crystal, symmetry, case, theory, remark, surface energy γ [J/m^2]
tetragonal GaIn2P2Sb, I-4m2, "(100) facet, 10.5 Å film", DFT (LDA), doubtful: it includes the strain energy of another functional's geometry, 0.63